First-principles data

According to r²SCAN+rVV10, an anatase TiO2/SnO2 (100) superlattice (2 and 1 cation planes in turn, stress-free, space group Imma, the ideal anatase cell's axes) (remark: this method missed its lab check) has a frequency of the a-polarised soft phonon of 160 cm⁻¹, a soft-mode wavenumber along b of 82 cm⁻¹, a wavenumber of the soft transverse optical phonon polarised along c of 313 cm⁻¹, an a-axis soft-mode contribution normalized to the a-axis ionic dielectric constant of 0.20, a fractional soft-mode contribution to ε_ion along b of 0.16 and a ratio of the soft-mode dielectric strength to the ionic permittivity along c of 0.51.

At the PBEsol level, anatase TiO2 with 1 Zn for Ti and 1 W for Ti in 16 formula units (lowest arrangement found, stress-free, space group Pmm2, the ideal anatase cell's axes a ≤ b) (remark: the same calculation in r2SCAN+rVV10 missed its lab check) shows a frequency of the a-polarised soft phonon of 53 cm⁻¹, a soft-mode wavenumber along b of 234 cm⁻¹, a wavenumber of the soft transverse optical phonon polarised along c of 312 cm⁻¹, an a-axis soft-mode contribution normalized to the a-axis ionic dielectric constant of 0.16, a fractional soft-mode contribution to ε_ion along b of 0.63 and a ratio of the soft-mode dielectric strength to the ionic permittivity along c of 0.37.

At the PBEsol level, (Nd, Al) co-substituted perovskite BaTiO3 (6 Nd on Ba sites and 6 Al on Ti sites per 8 formula units) (one quasi-random cell, stress-free, space group Ama2, pseudocubic axes a ≤ b ≤ c) (remark: the same calculation in r2SCAN+rVV10 missed its lab check; its symmetry isn't settled; one mode may be slightly unstable) shows a frequency of the a-polarised soft phonon of 168 cm⁻¹, a soft-mode wavenumber along b of 164 cm⁻¹, a wavenumber of the soft transverse optical phonon polarised along c of 164 cm⁻¹, an a-axis soft-mode contribution normalized to the a-axis ionic dielectric constant of 0.34, a fractional soft-mode contribution to ε_ion along b of 0.19 and a ratio of the soft-mode dielectric strength to the ionic permittivity along c of 0.19.

According to LDA, LaLuO3 with the perovskite structure (+2% biaxial strain in the (110) film plane, Pnma symmetry, axes of the pseudocubic cell with a ≤ b) (remark: the same calculation in r2SCAN+rVV10 missed its lab check; r2SCAN+rVV10 missed a lab check of how strain shifts anatase's soft mode) has a frequency of the a-polarised soft phonon of 132 cm⁻¹, a soft-mode wavenumber along b of 132 cm⁻¹, a wavenumber of the soft transverse optical phonon polarised along c of 90 cm⁻¹, an a-axis soft-mode contribution normalized to the a-axis ionic dielectric constant of 0.22, a fractional soft-mode contribution to ε_ion along b of 0.22 and a ratio of the soft-mode dielectric strength to the ionic permittivity along c of 0.34.